Simulation summary

| Compound | Case | Functional | Remark | Result |
|---|---|---|---|---|
| clean, 2×1-reconstructed (001) face of silicon | band of the antisymmetric Ge-H stretch of GeH3 bonded to Ge (2 modes per cell) at the reacting site after the step GeH4(g) → GeH3* + H* (at neighbouring atoms of two dimers in one row (bare Ge and bare Ge)), 2.4 nm² per periodic cell | DFT (PBEsol) | the product may have lower forms | intensity-weighted average harmonic wavenumber 2102 cm⁻¹ |
| amorphous SiO2 with 4.1 OH per nm² | band of the Si-O stretch of O bonded to Hf and Si (one mode per cell) at the reacting site before the step O-H* + O-Hf(NEtMe)3* → (O)2Hf(NEtMe)2* + HNEtMe (earlier: Hf(NEtMe)4 binds at O-H and loses NEtMe as HNEtMe), 1.5 nm² cell | r2SCAN+rVV10 | such values missed their lab check in r2SCAN+rVV10; one small patch, and a learned potential made the glass | harmonic frequency ω 984 cm⁻¹; harmonic frequency with H replaced by D 994 cm⁻¹ |